Simulation summary

MACE-MPA-0 (machine-learned potential) predicts that TaNbNi (Ima2, orthorhombic) has a volume per atom of 16 A^3/atom.

r2SCAN+D3(BJ)-ATM predicts that Y3As2Bi (P-3m1, trigonal) (-0.8% equibiaxial strain in (0001)) has a volume per atom of 26 A^3/atom.

AM05 gives MoNiCu (I4mm, tetragonal) a volume per atom of 12 A^3/atom.

HSE predicts that LuSbO4 (P2/c) has a volume per atom of 12 A^3/atom.